With r²SCAN+U, we obtain for Cs3CeF6 (space group Fm-3m) an avg. Bader vol. (Cs) of 39.8 Å3, an avg. Bader vol. (Ce) of 18.1 Å3 and an avg. Bader vol. (F) of 20.3 Å3. With r2SCAN, we obtain for orthorhombic Y3MgN (space group Pmmm, orthorhombic) an avg. Bader vol. (Y) of 22.0 Å3, an avg. Bader vol. (Mg) of 36.3 Å3 and an avg. Bader vol. (N) of 16.3 Å3. Calculations on monoclinic RbPuGeSe3 (space group P21/m, monoclinic) with r²SCAN+rVV10 yield an avg. Bader vol. (Rb) of 28.3 Å3, an avg. Bader vol. (Pu) of 21.5 Å3, an avg. Bader vol. (Ge) of 19.8 Å3 and an avg. Bader vol. (Se) of 37.4 Å3. Calculations on monoclinic La4AuIn (space group P21/m, monoclinic) with r2SCAN yield an avg. Bader vol. (La) of 28.3 Å3, an avg. Bader vol. (Au) of 37.1 Å3 and an avg. Bader vol. (In) of 39.7 Å3. With r2SCAN, we obtain for tetragonal Y2Ag2Au (space group I4/mmm, tetragonal) an avg. Bader vol. (Y) of 15.8 Å3, an avg. Bader vol. (Ag) of 23.5 Å3 and an avg. Bader vol. (Au) of 31.1 Å3. With r2SCAN, we obtain for tetragonal Sr3W2N6 (space group I4/mmm, tetragonal) an avg. Bader vol. (Sr) of 16.5 Å3, an avg. Bader vol. (W) of 11.5 Å3 and an avg. Bader vol. (N) of 15.2 Å3. Calculations on monoclinic C16H14N2O4S (space group P21, monoclinic) with r²SCAN+rVV10 yield an avg. Bader vol. (C) of 10.2 Å3, an avg. Bader vol. (H) of 5.9 Å3, an avg. Bader vol. (O) of 16.6 Å3, an avg. Bader vol. (N) of 18.5 Å3 and an avg. Bader vol. (S) of 5.6 Å3. Calculations on tetragonal La4RhIn3 (space group P4/mmm, tetragonal) with r2SCAN yield an avg. Bader vol. (La) of 24.8 Å3, an avg. Bader vol. (Rh) of 26.5 Å3 and an avg. Bader vol. (In) of 34.7 Å3. Calculations on RbVF4 (space group C2/c) with r²SCAN+U yield an avg. Bader vol. (Rb) of 25.5 Å3, an avg. Bader vol. (V) of 7.8 Å3 and an avg. Bader vol. (F) of 14.6 Å3. With r²SCAN+rVV10, we obtain for orthorhombic ordered Mg0.5Cd0.5Se (space group Pmn21, orthorhombic) an avg. Bader vol. (Mg) of 6.5 Å3, an avg. Bader vol. (Cd) of 21.9 Å3 and an avg. Bader vol. (Se) of 36.0 Å3. With r2SCAN, we obtain for Ba2Rh4InSn (space group P-3m1) an avg. Bader vol. (Ba) of 29.6 Å3, an avg. Bader vol. (Rh) of 23.9 Å3, an avg. Bader vol. (In) of 23.8 Å3 and an avg. Bader vol. (Sn) of 26.0 Å3. With r²SCAN+rVV10, we obtain for Rb8Au3OBr3 (space group R-3m) an avg. Bader vol. (Rb) of 29.3 Å3, an avg. Bader vol. (Au) of 51.4 Å3, an avg. Bader vol. (O) of 22.4 Å3 and an avg. Bader vol. (Br) of 47.6 Å3.